DFT results

Calculations on the reaction Al(THF)* + THF(g) → Al(THF)2* at a top Al atom (originally bonded to 6 F) on α-AlF$_3$(01$\bar{1}$2) at the hexacoordinated surface site (A = 1.92 nm² per surface cell) with r²SCAN+rVV10 (remark: not checked against measurements; a state may be metastable) yield a reaction energy of the ligand's uptake of -0.17 eV.
With rev-vdW-DF2//r²SCAN+rVV10, we obtain for the reaction Ga* + F* + H2(g) → GaH* + HF(g) at a top Ga atom (originally bonded to 3 N and 3 F) on GaN (0001) slab carrying 0.75 F per top Ga (A = 1.40 nm² per surface cell) (remark: not checked against measurements; the polar slab has an unscreened field) a reaction energy of the ligand's uptake of 0.84 eV.
With ωB97M-V//r²SCAN+rVV10, we obtain for the reaction Zr* + CH3CN(g) → Zr(CH3CN)* at a top Zr atom (originally bonded to 6 F; already out on the surface, 6.4 Å from its lattice site) on fluorinated monoclinic ZrO2(-111), with 18.0 F per nm² (in a rebuilt form of the surface, 1.33 nm² cell) (remark: not checked against measurements; includes a rearrangement of the surface; the surface has many rebuilt forms, and lower ones may exist; the surface is metastable, as it has a lower form) a reaction energy of the ligand's uptake of -1.54 eV.
With r²SCAN+rVV10, we obtain for the reaction Mg(CH3)* + F* + Al(CH3)3(g) → Mg(CH3)2* + AlF(CH3)2(g) at a top Mg atom (originally bonded to 3 O and 3 F) on fluorinated MgO(111), with 13.1 F per nm² (A = 1.22 nm² per surface cell) (remark: not checked against measurements) a reaction energy of the ligand's uptake of 1.14 eV.